Calculated properties

With r2SCAN, we obtain for MnP-type NiSi with Mo substituted on Ni sites at the (011) twin boundary (solute on the Ni site 3.1 Å away from the interface plane, boundary area of 0.66 nm² per solute atom) (remark: not checked against measurements) a ΔE$_{seg}$ from a substitutional site in bulk NiSi (negative = attractive) of 0.10 eV.